compound & system & method & remark & result \\
\hline
amorphous In-Ga-Zn oxide (In:Ga:Zn = 2:3:1) & O atom (bonded to 2 In, 1 Ga and 1 Zn; 2.71 Å from the defect) at an O vacancy (charge 0; the missing O was bonded to 1 In, 1 Ga and 1 Zn; nearest metals In at 1.8 Å, Ga at 2.0 Å, Zn at 2.2 Å, In at 3.3 Å and In at 3.5 Å) & HSE06 on r2SCAN geometries & such values missed their lab check; a learned potential made the glass; includes a lasting rearrangement of the glass & C_Q (e²qQ/h) of ¹⁷O -1.89 MHz \\
amorphous form of In2O3 & O atom (bonded to 4 In; 2.46 Å from the defect) at interstitial H (charge -1; as H on metal; nearest metals In at 1.9 Å, In at 2.0 Å, In at 2.9 Å, In at 3.3 Å and In at 3.4 Å) & LAK on r2SCAN geometries & such values missed their lab check; a learned potential made the glass; the structure isn't a minimum in HSE06; usually not the lowest form at this charge & C_Q (e²qQ/h) of ¹⁷O 1.77 MHz \\
amorphous Ga2O3 & O atom (bonded to 3 Ga; 3.27 Å from the defect) at an O vacancy (charge +2; the missing O was bonded to 3 Ga; nearest metals Ga at 1.9 Å, Ga at 2.1 Å, Ga at 2.4 Å, Ga at 3.5 Å and Ga at 3.5 Å) & LAK on r2SCAN geometries & such values missed their lab check; a learned potential made the glass & C_Q (e²qQ/h) of ¹⁷O 3.47 MHz \\
a-InGaZnO (In:Ga:Zn = 1:2:1) & O atom (bonded to 1 In, 2 Ga and 1 Zn; 2.98 Å from the defect) at interstitial H (charge -1; as H on metal; nearest metals Ga at 1.5 Å, Ga at 2.6 Å, Ga at 2.8 Å, Ga at 3.4 Å and Zn at 3.4 Å) & r2SCAN & such values missed their lab check; a learned potential made the glass; usually not the lowest form at this charge; includes a lasting rearrangement of the glass; the sign means little, as η is near 1 & C_Q (e²qQ/h) of ¹⁷O -2.42 MHz; quadrupolar asymmetry 0.99 \\
amorphous Ga-Zn oxide (Ga:Zn = 1:2) & O atom (bonded to 1 Ga and 3 Zn at 1.85 to 2.23 Å), defect-free, quenched sample 4 & r2SCAN with semicore states & such values missed their lab check; a learned potential made the glass & C_Q (e²qQ/h) of ¹⁷O -1.95 MHz \\
amorphous In-Ga-Zn oxide (In:Ga:Zn = 1:4:1) & O atom (bonded to 3 Ga at 1.85 to 1.86 Å), defect-free, quenched sample 6 & r2SCAN with semicore states & such values missed their lab check; a learned potential made the glass & C_Q (e²qQ/h) of ¹⁷O 5.10 MHz \\
amorphous In-Zn oxide (In:Zn = 1:3) & O atom (neighbours Zn at 2.06 Å (which has 3 O), In at 2.12 Å (5 O), In at 2.17 Å (5 O), In at 2.33 Å (6 O); 2.72 Å from the defect) at an O vacancy (charge 0; the missing O was bonded to 1 In and 3 Zn; nearest metals Zn at 1.6 Å, Zn at 1.8 Å, Zn at 1.8 Å, In at 2.6 Å and Zn at 3.1 Å) & r2SCAN & such values missed their lab check; a learned potential made the glass & C_Q (e²qQ/h) of ¹⁷O -3.73 MHz; quadrupolar asymmetry 0.42 \\
amorphous form of InGaZnO4 & O atom (bonded to 2 In and 1 Ga; 3.58 Å from the defect) at an O vacancy with one H 4.1 Å away (charge -1; as H on metal; the missing O was bonded to 2 Ga and 1 Zn; the metals nearest to the vacant site are In at 2.0 Å, In at 2.1 Å, In at 2.4 Å, Ga at 2.8 Å and Ga at 3.5 Å) & HSE06 on r2SCAN geometries & such values missed their lab check; a learned potential made the glass; it may ionize in a larger cell; metals trap two of the electrons, and in HSE06 such forms are almost never as stable as charge +1 & C_Q (e²qQ/h) of ¹⁷O 4.50 MHz \\
amorphous InGaO_x (In/Ga = 2/1) & O atom (bonded to 3 In and 1 Ga; 2.82 Å from the defect) at an O vacancy holding one H (charge -1; as H on metal; the missing O was bonded to 2 In and 1 Ga; nearest metals In at 1.9 Å, In at 2.0 Å, Ga at 2.8 Å, In at 3.4 Å and In at 3.4 Å) & HSE06 on r2SCAN geometries & such values missed their lab check; a learned potential made the glass; it may ionize in a larger cell; metals trap two of the electrons, and in HSE06 such forms are almost never as stable as charge +1; includes a lasting rearrangement of the glass & C_Q (e²qQ/h) of ¹⁷O 2.94 MHz \\
amorphous GaZnO_x (Ga/Zn = 1/1) & O atom (bonded to 3 Ga; 2.94 Å from the defect) at interstitial H (charge +1; as a hydroxyl; nearest metals Zn at 2.3 Å, Ga at 2.6 Å, Ga at 2.6 Å, Zn at 2.6 Å and Zn at 2.7 Å) & LAK on r2SCAN geometries & such values missed their lab check; a learned potential made the glass & C_Q (e²qQ/h) of ¹⁷O 5.11 MHz \\
amorphous In-Zn oxide (In:Zn = 1:2) & O atom (bonded to 1 In and 4 Zn at 1.97 to 2.43 Å), defect-free, quenched sample 7 & LAK on r2SCAN geometries & such values missed their lab check; a learned potential made the glass & C_Q (e²qQ/h) of ¹⁷O 2.39 MHz \\
a-InGaZnO (In:Ga:Zn = 3:2:1) & O atom (bonded to 2 In and 1 Ga; 2.74 Å from the defect) at an O vacancy holding one H (charge -1; as H on metal; the missing O was bonded to 1 In, 1 Ga and 2 Zn; nearest metals Ga at 1.8 Å, Zn at 1.8 Å, In at 2.4 Å, Zn at 2.4 Å and Ga at 2.6 Å) & r2SCAN & such values missed their lab check; a learned potential made the glass; it may ionize in a larger cell; metals trap two of the electrons, and in HSE06 such forms are almost never as stable as charge +1 & C_Q (e²qQ/h) of ¹⁷O 4.42 MHz; quadrupolar asymmetry 0.67 \\
amorphous In-Ga oxide (In:Ga = 1:5) & O atom (bonded to 3 Ga; 2.62 Å from the defect) at an O vacancy holding one H (charge -1; as H on metal; the missing O was bonded to 1 In and 2 Ga; nearest metals In at 1.8 Å, Ga at 2.0 Å, Ga at 2.2 Å, Ga at 3.3 Å and Ga at 3.5 Å) & LAK on r2SCAN geometries & such values missed their lab check; a learned potential made the glass; metals trap two of the electrons, and in HSE06 such forms are almost never as stable as charge +1 & C_Q (e²qQ/h) of ¹⁷O 5.18 MHz \\
amorphous In-Zn oxide (In:Zn = 1:5) & O atom (bonded to 1 In and 3 Zn; 3.84 Å from the defect) at interstitial H (charge -1; as a hydroxyl; nearest metals Zn at 2.4 Å, Zn at 2.5 Å, Zn at 2.7 Å, Zn at 2.8 Å and Zn at 2.8 Å) & HSE06 on r2SCAN geometries & such values missed their lab check; a learned potential made the glass; it may ionize in a larger cell; metals trap two of the electrons, and in HSE06 such forms are almost never as stable as charge +1 & C_Q (e²qQ/h) of ¹⁷O 3.34 MHz \\
amorphous InZnO_x (In/Zn = 1/1) & O atom (bonded to 1 In and 3 Zn; 3.33 Å from the defect) at an O vacancy (charge 0; the missing O was bonded to 1 In and 2 Zn; nearest metals Zn at 1.4 Å, Zn at 1.7 Å, In at 1.9 Å, Zn at 3.4 Å and Zn at 3.5 Å) & LAK on r2SCAN geometries & such values missed their lab check; a learned potential made the glass; the sign means little, as η is near 1 & C_Q (e²qQ/h) of ¹⁷O 2.56 MHz \\
amorphous GaZnO_x (Ga/Zn = 5/1) & O atom (bonded to 3 Ga at 1.81 to 2.14 Å), pristine structure from quench run 7 & LAK on r2SCAN geometries & such values missed their lab check; a learned potential made the glass & C_Q (e²qQ/h) of ¹⁷O 3.40 MHz \\
amorphous InZnO_x (In/Zn = 2/1) & O atom (bonded to 2 In and 1 Zn; 2.88 Å from the defect) at an O vacancy holding one H (charge +1; as H on metal; the missing O was bonded to 3 In and 1 Zn; nearest metals In at 1.9 Å, In at 2.3 Å, In at 2.3 Å, Zn at 2.7 Å and In at 3.3 Å) & r2SCAN & such values missed their lab check; a learned potential made the glass & C_Q (e²qQ/h) of ¹⁷O 3.95 MHz; quadrupolar asymmetry 0.28 \\
amorphous Ga-Zn oxide (Ga:Zn = 1:5) & O atom (bonded to 1 Ga and 2 Zn; 3.77 Å from the defect) at interstitial H (charge +1; as a hydroxyl; nearest metals Ga at 2.4 Å, Zn at 2.4 Å, Zn at 2.5 Å, Ga at 2.6 Å and Zn at 2.7 Å) & HSE06 on r2SCAN geometries & such values missed their lab check; a learned potential made the glass & C_Q (e²qQ/h) of ¹⁷O 4.48 MHz \\
amorphous In-Ga-Zn oxide (In:Ga:Zn = 5:1:6) & O atom (bonded to 2 In and 2 Zn at 1.95 to 2.25 Å), defect-free, quenched sample 7 & r2SCAN with semicore states & such values missed their lab check; a learned potential made the glass & C_Q (e²qQ/h) of ¹⁷O -1.98 MHz \\
amorphous InGaO_x (In/Ga = 1/2) & O atom (bonded to 2 In and 2 Ga at 1.91 to 2.48 Å), pristine structure from quench run 7 & r2SCAN with semicore states & such values missed their lab check; a learned potential made the glass & C_Q (e²qQ/h) of ¹⁷O 3.23 MHz \\
a-InGaZnO (In:Ga:Zn = 5:1:3) & O atom (bonded to 4 In at 2.15 to 2.39 Å), pristine structure from quench run 5 & LAK on r2SCAN geometries & such values missed their lab check; a learned potential made the glass & C_Q (e²qQ/h) of ¹⁷O 2.57 MHz \\
a-InGaZnO (In:Ga:Zn = 4:1:1) & O atom (bonded to 2 In and 1 Ga; 2.57 Å from the defect) at interstitial H (charge -1; as a hydroxyl; nearest metals In at 2.6 Å, In at 2.7 Å, In at 2.7 Å, In at 3.0 Å and In at 3.1 Å) & HSE06 on r2SCAN geometries & such values missed their lab check; a learned potential made the glass; it may ionize in a larger cell; metals trap two of the electrons, and in HSE06 such forms are almost never as stable as charge +1 & C_Q (e²qQ/h) of ¹⁷O 5.42 MHz \\
a-InGaZnO (In:Ga:Zn = 2:1:3) & O atom (bonded to 2 In and 2 Zn at 2.00 to 2.19 Å), pristine structure from quench run 7 & r2SCAN with semicore states & such values missed their lab check; a learned potential made the glass & C_Q (e²qQ/h) of ¹⁷O -3.06 MHz \\
amorphous InGaO_x (In/Ga = 3/1) & O atom (bonded to 4 In; 2.85 Å from the defect) at interstitial H (charge -1; as H on metal; nearest metals In at 1.8 Å, Ga at 2.1 Å, In at 2.7 Å, In at 2.9 Å and In at 3.3 Å) & LAK on r2SCAN geometries & such values missed their lab check; a learned potential made the glass; usually not the lowest form at this charge & C_Q (e²qQ/h) of ¹⁷O -1.64 MHz \\